Within PBEsol, BaGa2GeSe6 [P1] is found to have a total magnetic moment per atom of 0.00 μB/atom.

CoOsSb4 [C2/m] was studied in r2SCAN, where its total magnetic moment per atom equals 0.00 μB/atom.

Within r²SCAN+rVV10, Cs2CoMnO4 [I-4] is found to have a total magnetic moment per atom of 0.00 μB/atom.

Zn3MnSe4 [P-43m] was studied in r2SCAN, where its total magnetic moment per atom equals 0.00 μB/atom.

Within PBE, cubic platinum phosphide Pt$_2$P [Fm$\bar{3}$m] is found to have a total magnetic moment per atom of 0.00 μB/atom.

Within r²SCAN+U, orthorhombic beryllium manganese chloride BeMnCl$_4$ [Cmcm] is found to have a total magnetic moment per atom of 0.00 μB/atom.

Within r2SCAN, tetragonal lanthanum terbium nickel antimonide LaTbNi$_4$Sb$_4$ [P4mm] (remark: 4f moments left out) is found to have a total magnetic moment per atom of 0.00 μB/atom.

Within r²SCAN+rVV10, orthorhombic Bi1 Cl2 Lu1 O2 [Amm2] is found to have a total magnetic moment per atom of 0.00 μB/atom.

LaPtAu [Pnma] was studied in r2SCAN, where its total magnetic moment per atom equals 0.00 μB/atom.

trigonal Cd1 Cl1 O2 Y1 [P3m1] was studied in r²SCAN+U, where its total magnetic moment per atom equals 0.00 μB/atom.

Within PBEsol, orthorhombic lithium titanium oxide Li$_3$Ti$_4$O$_9$ [Amm2] is found to have a total magnetic moment per atom of 0.00 μB/atom.

double perovskite Sr$_2$YRuO$_6$ was studied in HSE06, where its total magnetic moment per atom equals 0.00 μB/atom.

Within r²SCAN+D4, cubic I1 Ir1 Te1 [F$\bar{4}$3m] is found to have a total magnetic moment per atom of 0.00 μB/atom.

orthorhombic thallium barium oxide Tl$_2$Ba$_2$O$_5$ [Ima2] was studied in r2SCAN, where its total magnetic moment per atom equals 0.00 μB/atom.

LuCl3 [R-3c] was studied in r²SCAN+rVV10, where its total magnetic moment per atom equals 0.00 μB/atom.

Within r2SCAN, rutile-type NiF$_2$ is found to have a total magnetic moment per atom of 0.00 μB/atom.